Computed values

We ran MACE-MPA-0 (machine-learned potential) on Al₂AsP in R3m, #160 (remark: without LO-TO splitting) and found that its maximum zone-center phonon frequency (no LO-TO splitting) is 396 cm⁻¹.
When In₄SSeTe₂ in P3m1, #156 is calculated with PBE+D3(BJ), the unit cell dimension a is 4.140 Å and the length of lattice vector c is 16.74 Å.
We ran PBE+D3(BJ) on the (111) surface of Ag in Fm-3m (7.2 Å film) (remark: doubtful) and found that its D(E) averaged from about 0.2 eV below to about 0.2 eV above EF is 0.300 states/eV per atom.
When the (110) surface of In4AlN5 in C2/m (9.1 Å film) is calculated with GGA-PBEsol, the ⟨dNN⟩ is 2.100 Å, the vertical distance between the film's topmost and bottommost nuclei is 8.337 Å and the minimum nearest-neighbour distance is 1.896 Å.